Calculations on tetragonal Y4CuZn (P4/mmm) with MACE-MPA-0 (machine-learned potential) yield a formation enthalpy of -0.18 eV atom⁻¹.
With HSE06, we obtain for Ba2LaNbO6 (I4/m) (-0.8% uniaxial strain along [100]) a lattice parameter c of 8.741 Å, a density ρ of 6.258 g/cm^3, a mean nearest-neighbour distance of 2.183 Å, a shortest bond length from La to its first coordination sphere of 2.372 Å, a largest La–ligand distance in the first coordination shell of 2.382 Å and a mean transverse strain ε_trans of 0.249 %.